Simulation summary

a-HfO2 (6.7 OH/nm²), reaction Hf(NMe2)4 → HfC8H24N4(H)* (in which the surface's O-H bond parts, with what it took from the surface in brackets; Hf(NMe2)4 = tetrakis(dimethylamido)hafnium) at a full inhibitor layer of p-toluidine (bound by toluidine + OH* → C7H8N* + H2O; 4.2 per nm²), 1.19 nm² slab cell, gas phase at 10 Pa
functional: transition-state theory on r²SCAN+rVV10
remark: not checked against measurements; a higher saddle may lie on the way; one patch of a glass that a learned potential made; with estimated vibrations
Arrhenius activation energy Ea with the adsorbed state as initial state, T = 250 °C: 3.13 eV
log10 of the first-order pre-exponential factor for reaction of the adsorbed species in s⁻¹ at 250 °C: 9.9
log10[k(250 °C)/s⁻¹] for the adsorbed precursor state reacting: -20.2
log10(forward TOF / s⁻¹) at 250 °C, without the back reaction: -29.9

pristine TiN(100), reaction Mo(CO)6 → Mo(CO)5* + CO* at a full inhibitor layer of (dimethylamino)dimethyl(octyl)silane (bound by SiMe2(nOct)(NMe2) → SiC12H28N* + ½ H2; 1.1 per nm²), 1.78 nm² slab cell, gas phase at 10 Pa
functional: transition-state theory on optB88-vdW//r²SCAN+rVV10
remark: not checked against measurements; from a constrained structure, not a true saddle; with estimated vibrations
Arrhenius activation energy Ea with the adsorbed state as initial state, T = 250 °C: 0.28 eV
log10[k(250 °C)/s⁻¹] for the adsorbed precursor state reacting: 10.4
log10(forward TOF / s⁻¹) at 250 °C, without the back reaction: 4.1

W(110) (clean surface), reaction Ru(tmm)(CO)3 → C7H5O3Ru* + H* (by C-H scission; Ru(tmm)(CO)3 = tricarbonyl(trimethylenemethane)ruthenium) at a full inhibitor layer of ethanol (bound by EtOH → C2H5O* + ½ H2; 6.7 per nm²), 1.48 nm² slab cell, gas phase at 10 Pa
functional: transition-state theory on rev-vdW-DF2//r²SCAN+rVV10
remark: not checked against measurements; from a constrained structure, not a true saddle; the inhibitors move aside, over an unknown barrier; the top may be a constrained point on the way into the layer; with estimated vibrations
Arrhenius activation energy Ea with the adsorbed state as initial state, T = 250 °C: 2.83 eV
log10[k(250 °C)/s⁻¹] for the adsorbed precursor state reacting: -16.9
log10(k_−1/s⁻¹) for the reverse step at 250 °C: 3.8
log10 of the probability of reaction per gas-surface collision at 250 °C: -32.3

Ru(0001) (clean surface), reaction Hf(MeCp)2Me2 → C14H19Hf* + H* (by C-H scission; Hf(MeCp)2Me2 = dimethylbis(methylcyclopentadienyl)hafnium), 1.57 nm² slab cell, gas phase at 10 Pa
functional: transition-state theory on r²SCAN+rVV10
remark: this method missed its lab check on sticking probabilities; a higher saddle may lie on the way; a lower path may exist; the adsorbed molecule has a nearly broken bond; with estimated vibrations
Arrhenius activation energy Ea with the adsorbed state as initial state, T = 250 °C: 0.18 eV
log10 of the first-order pre-exponential factor for reaction of the adsorbed species in s⁻¹ at 250 °C: 12.6
log10[k(250 °C)/s⁻¹] for the adsorbed precursor state reacting: 10.8

methylated amorphous SiO2 (a model of SiOCH), with 2.8 Si-CH3 and 1.4 OH per nm², reaction C4H7O2* + H2 → nPrCOOH + H* at a full inhibitor layer of butanoic acid (bound by nPrCOOH + OH* → C4H7O2* + H2O; 0.7 per nm²), 1.45 nm² cell, gas at 10 Pa
functional: transition-state theory on ωB97M-V//r²SCAN+rVV10
remark: r2SCAN+rVV10 missed its lab check on layers' densities and losses; one patch of a glass that a learned potential made; the slab may have a lower form
Arrhenius activation energy Ea with the adsorbed state as initial state, T = 250 °C: 1.71 eV
log10[k(250 °C)/s⁻¹] for the adsorbed precursor state reacting: -7.0
log10(k_−1/s⁻¹) for the reverse step at 250 °C: 3.0
Ea for desorption of the gaseous product (Arrhenius, 250 °C): 0.56 eV
log10 k in s⁻¹ for the product desorption step at 250 °C: 11.3
log10 of the probability of reaction per gas-surface collision at 250 °C: -19.0

Cu(111) (clean surface), reaction SiH3(NSi2H6) → SiH2(NSi2H6)* + H* at a full inhibitor layer of aniline (bound by aniline → C6H6N* + ½ H2; 5.4 per nm²), less one molecule per cell,, 1.48 nm² slab cell, gas phase at 10 Pa
functional: transition-state theory on r²SCAN+rVV10
remark: not checked against measurements; an unconfirmed saddle; the top may be a constrained point on the way into the layer; with estimated vibrations
Arrhenius activation energy Ea with the adsorbed state as initial state, T = 250 °C: 0.10 eV
log10 of the first-order pre-exponential factor for reaction of the adsorbed species in s⁻¹ at 250 °C: 10.0
log10[k(250 °C)/s⁻¹] for the adsorbed precursor state reacting: 9.0
log10(k_−1/s⁻¹) for the reverse step at 250 °C: 9.0
log10 of the probability of reaction per gas-surface collision at 250 °C: -5.0

OH- and H-passivated Si(100)-(2×1) with one of each on every dimer and the OH groups lined up on a single side of the row, reaction Ru(tmm)(CO)3 → Ru(tmm)(CO)2* + CO (Ru(tmm)(CO)3 = tricarbonyl(trimethylenemethane)ruthenium) at a full inhibitor layer of (dimethylamino)trimethylsilane (bound by SiMe3(NMe2) + H* → SiC3H9* + C2H7N; 3.4 per nm²), 1.18 nm² slab cell, gas phase at 10 Pa
functional: transition-state theory on optB88-vdW//r²SCAN+rVV10
remark: not checked against measurements; a surface atom is drawn up, over an unknown barrier; from a constrained structure, not a true saddle; its electronic state is in doubt; other bonds change too; with estimated vibrations
Arrhenius activation energy Ea with the adsorbed state as initial state, T = 250 °C: 5.22 eV
log10[k(250 °C)/s⁻¹] for the adsorbed precursor state reacting: -37.1
log10 of the probability of reaction per gas-surface collision at 250 °C: -50.4

β-Si3N4(0001) with 6.0 OH and 6.0 NH per nm², carrying the product of O-H* + Ru(PhEt)(Et-chd) → O-Ru(PhEt)(Et-chd·H)*, reaction Ru(PhEt)(Et-chd·H)* + H2 → RuH(PhEt)* + Et-chd·H2, 1.50 nm² slab cell, gas phase at 10 Pa
functional: transition-state theory on ωB97M-V//r²SCAN+rVV10
remark: not checked against measurements; a lower path may exist; the slab has a lower form
Arrhenius activation energy Ea with the adsorbed state as initial state, T = 250 °C: 0.91 eV
log10[k(250 °C)/s⁻¹] for the adsorbed precursor state reacting: 2.0
log10(k_−1/s⁻¹) for the reverse step at 250 °C: 11.6
log10 of the probability of reaction per gas-surface collision at 250 °C: -10.8

a-Al2O3 (7.2 OH/nm²), reaction butanal → butanal* (bound by its C and its O, with one of the surface's OH pulled off it and onto the C in the product's settled form), 1.11 nm² slab cell, gas phase at 10 Pa
functional: transition-state theory on r²SCAN+rVV10
remark: this method missed its lab check on sticking probabilities; includes a surface proton's move; one patch of a glass that a learned potential made; the slab has a lower form
Arrhenius activation energy Ea with the adsorbed state as initial state, T = 250 °C: 1.38 eV
log10 of the first-order pre-exponential factor for reaction of the adsorbed species in s⁻¹ at 250 °C: 11.7
log10[k(250 °C)/s⁻¹] for the adsorbed precursor state reacting: -1.6
log10(forward TOF / s⁻¹) at 250 °C, without the back reaction: -4.9

Mo(110) surface covered by half a monolayer of oxygen on triply coordinated sites in a (2×1) pattern, reaction Hf(NEtMe)4 → C12H31HfN4* + H* (by C-H scission, on the surface's metal atoms; Hf(NEtMe)4 = tetrakis(ethylmethylamido)hafnium), 1.12 nm² slab cell, gas phase at 10 Pa
functional: transition-state theory on rev-vdW-DF2//r²SCAN+rVV10
remark: this method missed its lab check on sticking probabilities; crowded by its periodic images; other bonds change too; with estimated vibrations
Arrhenius activation energy Ea with the adsorbed state as initial state, T = 250 °C: 0.25 eV
log10[k(250 °C)/s⁻¹] for the adsorbed precursor state reacting: 11.3
log10(k_−1/s⁻¹) for the reverse step at 250 °C: 11.5
log10 of the probability of reaction per gas-surface collision at 250 °C: 0.0